Calculated properties

Formula, Symmetry, Theory, Result
Ta5Al3C, "P6_3/mcm, #193", r2SCAN, surface energy of the most stable facet and termination 2.27 J m-2
RbNiAsO4, R-3, HSE06, magnetic moment per atom 0.0 Bohr magnetons per atom